Calculated properties

Within DFT-r2SCAN, BaNiPaS$_3$ (Cmcm) is found to have an electron effective mass along the a axis of 0.91 m_e, a c-axis electron effective mass of 2.2 m_e and a m$_e$*[010] of 2.6 m_e. Li$_2$HgO$_2$ (I4/mmm) was studied in DFT-r2SCAN, where its ab-plane effective electron mass equals 0.34 m_e and its c-axis electron effective mass equals 1.3 m_e.